| compound | symmetry | case | functional | remark | result | experiment |
|---|---|---|---|---|---|---|
| GeSi7 | P3m1 | - | GFN1-xTB (tight binding) | - | average volume per atom 22.2 Å³ per atom | - |
| TiSnSe4 | - | 2D sheet | r2SCAN+SOC | - | DOS within ~0.2 eV of EF 0.176 states/eV per atom | - |
| B1 indium monoarsenide | - | - | r²SCAN | - | compression modulus 69 GPa | bulk modulus 40.6 GPa (6-coordinate, high-pressure phase) |
| BaCaHf2O6 | P4/mmm | - | GGA-PBE | - | average volume per atom 14.2 Å³ per atom | - |
| GaAsS2Se2 | Pm | same cell size and shape as GaVS2Se2 | PBE+D3(BJ) | - | mean NN distance 2.452 angstrom; average nearest-neighbor distance at the 6-coordinate As site 2.501 angstrom | - |
| Ge3Si3N8 | P-6 | - | GGA-PBE | doubtful | formation enthalpy -0.56 eV atom⁻¹ | - |
| ScGa2AlO6 | R3 | - | r²SCAN | doubtful | harmonic average of the effective mass of holes over crystal directions 1.855 m_e | - |
| PdHfO3 | R-3 | same cell size and shape as NiHfO3 | HSE | - | theoretical band gap 0.00 eV | - |